Calculated properties

orthorhombic AlB2PAs2 (Imm2), +2% uniaxial strain along [010] / evGW0@r2SCAN / calculated min. direct gap: 1.971 eV
monoclinic ordered Mg0.2Zn0.8Se0.6Te0.4 (Cm), -1% biaxial strain in the (001) plane / HSE12s / calculated min. direct gap: 2.323 eV
tetragonal AlBAs2 (P-4m2), +1.5% biaxial strain in the (001) plane / optB88-vdW / calculated min. direct gap: 0.770 eV
Sr2LaTaSe6 (R-3), on the lattice of Ba2LaTaSe6 / HSE / calculated min. direct gap: 1.422 eV
monoclinic ordered Mg0.5Cd0.5S0.25Te0.75 (Cm) / optB88-vdW / calculated min. direct gap: 1.148 eV
tetragonal gallium aluminum antimonide GaAl2Sb3 (I-4m2) / HSE / calculated min. direct gap: 1.379 eV
trigonal Ca3SSe2 (P-3m1), at 0.5 GPa / DFT-LDA / calculated min. direct gap: 2.760 eV
double perovskite Sr2AlNbO6, -0.5% biaxial strain in the (110) plane / GGA-PBEsol / calculated min. direct gap: 3.040 eV
tetragonal Cs2PbCl2I2 (I4/mmm) / HSE / calculated min. direct gap: 3.151 eV; vs experimental value: optical gap 3.04 eV (direct, exciton absorption subtracted, UV-vis diffuse reflectance)
InAl3SbAs3 (Pm) / optB88-vdW / calculated min. direct gap: 0.605 eV
tetragonal Ba3BeN2O (P4/mmm) / HSE / calculated min. direct gap: 1.455 eV
tetragonal Na2MgSiSe4 (I-42m) / N12 / calculated min. direct gap: 2.505 eV